First-principles data

transition-state theory on optB88-vdW//r2SCAN+rVV10 (no better than guessing on published processes) predicts that the initial uptake of Mo(C6H6)2 after the inhibitor (dimethylamino)trimethylsilane (100 Pa; a layer with a one-molecule gap in each cell wherever it stays) on clean TiN(100) versus amorphous Al2O3 with a surface OH density of 7.2 per nm² (at 10 Pa precursor) (remark: r2SCAN+rVV10 missed its lab check on sticking probabilities; first steps on ideal surfaces, not a film's selectivity; one patch of a glass that a learned potential made; the limits are for a further step that takes 1 s or no time; the slab has a lower form; this approach missed its lab check on selectivity) has a lower-bound estimate of the decadic logarithm of the uptake-rate ratio of TiN(100) to Al2O3 at 150 °C of -7.0 and an upper limit of the base-10 logarithm of the uptake rate on TiN(100) relative to Al2O3 at 150 °C of 7.9.